Experimentally, FeF3 (R-3c) has a refractive index of 1.541 (at 589 nm, in the basal plane) and a refractive index of 1.552 (at 589 nm, along c). We ran r2SCAN+U shifted to the HSE06 gap on rhombohedral FeF3 [R-3c] and found that its refractive index at 589 nm (across c) is 1.60 and its refractive index at 589 nm (along c) is 1.61.
We ran r2SCAN+rVV10 on strontium gold nitride (Sr$_{8}$Au$_{2}$N) [C2/m] and found that its states at Fermi level with spin-orbit coupling is 0.63 per eV per atom.
When intermetallic BaIrGa [P6$_{3}$/mmc] is calculated with r2SCAN meta-GGA, the resistivity times mean free path along worst axis is 29.1 ×10⁻¹⁶ Ω m².
We ran r2SCAN meta-GGA on Ca4RhZn3 [Pmm2] and found that its mean Bader charge (Ca) is 1.31 e, its mean Bader charge (Rh) is -1.84 e and its mean Bader charge (Zn) is -1.13 e.
When hafnium zinc nitride (Hf$_{2}$ZnN) [P6$_{3}$/mmc] is calculated with r2SCAN meta-GGA, the states at the Fermi level per eV per atom of its element (Hf 5d) is 0.55, the states at the Fermi level per eV per atom of its element (Zn 3d) is 0.020 and the states at the Fermi level per eV per atom of its element (N 2p) is 0.072.
When PtTe$_{2}$Br [C2/m] is calculated with r2SCAN+rVV10, the states at Fermi level with spin-orbit coupling is 0.05 per eV per atom.
When intermetallic Mg$_{11}$Ni$_{4}$Ga$_{9}$ [Cmmm] is calculated with r2SCAN meta-GGA, the plasma frequency is 5.78 eV, the rms Fermi velocity is 7.73 ×10⁵ m/s, the resistivity times mean free path is 12.1 ×10⁻¹⁶ Ω m², the lowest plasma frequency is 5.12 eV, the highest plasma frequency is 6.83 eV and the resistivity times mean free path along best axis is 9.37 ×10⁻¹⁶ Ω m².
When intermetallic Zr$_{3}$Fe [C2/m] is calculated with r2SCAN meta-GGA, the shear modulus is 35.1 GPa, the Young's modulus is 94.1 GPa, the Poisson ratio is 0.34, the density is 6.77 g/cm³, the hydrostatic bulk modulus is 99.0 GPa and the universal anisotropy index is 0.21.
We ran r2SCAN+rVV10 on Pb$_{9}$As$_{4}$S$_{15}$ [R3m] and found that its electron density of states mass is 2.6 m_e, its effective density of conduction states at 300 K is 1.1e+20 per cm³, its distance to the next conduction band is 0.00 eV, its hole mass is 1.8 m_e, its hole density of states mass is 5.4 m_e and its effective density of valence states at 300 K is 3.1e+20 per cm³.
We ran r2SCAN meta-GGA on intermetallic Ba$_{2}$SrCu$_{2}$ [P4/mbm] and found that its mean Bader charge (Ba) is 0.93 e, its mean Bader charge (Sr) is 0.61 e and its mean Bader charge (Cu) is -1.23 e.
We ran r2SCAN meta-GGA on intermetallic YScIr$_{2}$ [P4/mmm] and found that its width of hyperbolic range is 0.00 eV and its mean interband ε2 from 800 to 2500 nm is 48.
We ran r2SCAN meta-GGA on MgPt2Zn2 [C2/m] and found that its electrons per atom (filled shells, Pt 5d) is 9.4, its band centre from the Fermi level (filled shells, Pt 5d) is -3.32 eV, its electrons per atom (filled shells, Zn 3d) is 10 and its band centre from the Fermi level (filled shells, Zn 3d) is -7.50 eV.